wurtzite AlN (P63mc), Ge on Al's site next to S on N's site, charge +1, spin 1/2, about Cs symmetry, nucleus: Al with 4 N at 1.88 to 1.92 Å, 2.67 Å from the atom with the most spin, mean of 2 alike; PBEsol on HSE06 geometries (remark: this charge is never the stable one; the isotropic part lacks core polarization); ²⁷Al isotropic hyperfine coupling constant -6.08 MHz; axial part b of the aluminum-27 hyperfine interaction (A∥ = A_iso + 2b) 2.88 MHz
α-aluminium oxide, Cl_O–N_O, charge +1, spin 1/2, about C1 symmetry, nucleus: Al with 5 O at 1.87 to 1.99 Å and 1 N at 1.93 Å, 1.93 Å from the atom with the most spin; DD-PBE0 on HSE06 geometries (remark: the isotropic part lacks core polarization); ²⁷Al isotropic hyperfine coupling constant -19.6 MHz; axial part b of the aluminum-27 hyperfine interaction (A∥ = A_iso + 2b) 1.27 MHz